Compound & Symmetry & System & Theory & Remark & CBM effective mass [mₑ] \\
\hline
trigonal lithium thioindate & #156 & - & DFT (PBEsol) & - & 0.17 \\
tetragonal Hf$_2$GeSiO$_8$ & #82 & - & DFT (PBE) & - & 1.23 \\
monoclinic Ge$_3$SiO$_8$ & #5 & -0.8% isotropic strain within the (010) plane & DFT (PBE) & - & 0.52 \\
BaPbTi2O6 & P4mm & - & DFT (r2SCAN) & doubtful & 0.73 \\
Sc4GaN5 & C2/m & - & DFT (LDA) & doubtful: the gap is so narrow that the bands may be inverted & 0.27 \\
rhombohedral B$_2$NP & #160 & - & DFT (PBE) & doubtful: the gap is so narrow that the bands may be inverted & 0.41 \\
NaO & Immm & -3.6% biaxial strain in the (010) plane, other dimensions held & DFT (PBEsol) & - & 0.76 \\
orthorhombic Al$_2$PAs & #31 & - & PBEsol+D3(BJ) & doubtful & 0.31 \\